{"compound": "decomposition of surface-bound (CH₃)₃CNH₂ to surface-bound CH₃C(CH₂)(CH₃)NH₂ and H on Ru(0001) with 2.0 coadsorbed CH₂CHCHCH₂ per nm²", "system": "simulation cell of 1.02 nm² in the surface plane", "method": "optB88-vdW//rev-vdW-DF2", "remark": "the same calculation in rev-vdW-DF2 missed its lab check on clean surfaces' barriers; any barrier to entering the layer is left out", "Ea,app (from the gas-phase reactant) [eV]": -0.29}